Within DFT (r2SCAN), chalcopyrite BCuS2 is found to have a total magnetic moment per atom of 0.00 μ_B/atom.

O3RhSc in R-3 was studied in hybrid DFT (HSE06), where its total magnetic moment per atom equals 0.00 μ_B/atom.